DFT results

a-InGaZnO4 (6.9 OH/nm²), surface Ga atom (bonded to 4 O, and to Cl of the adsorbate; 2.0 Å below the adsorbate-free surface's top heavy atom) beside reacted TaCl5 (split into Cl4Ta (on In and O) and Cl (on Ga)), surface coverage 0.86 nm⁻²
functional: HSE06 ΔSCF on r²SCAN+rVV10 geometries
remark: its lab check passed, but had no case like this; one small patch, and a learned potential made the glass; the surface is metastable, as it has a lower form; other products may be lower
XPS chemical shift of Ga 2p3/2 from the substrate component: 0.24 eV